Calculated properties

MoMn2GeN (P4/mbm) by r2SCAN meta-GGA → Ge 4p PDOS per atom integrated over occupied states 3.1, occupied Ge 4p band center relative to the Fermi level -4.14 eV, N 2p PDOS per atom integrated over occupied states 4.2, occupied N 2p band center relative to the Fermi level -6.62 eV